We ran r2SCAN on YCeS3 (Pnma, no. 62) and found that its Ce 5d PDOS per atom integrated over occupied states is 1.8, its Ce 4f PDOS per atom integrated over occupied states is 1.2, its occupied Ce 4f band centre relative to the VBM is -0.41 eV, its Y 4d PDOS per atom integrated over occupied states is 1.7, its S 3p PDOS per atom integrated over occupied states is 4.7 and its occupied S 3p band centre relative to the VBM is -3.16 eV.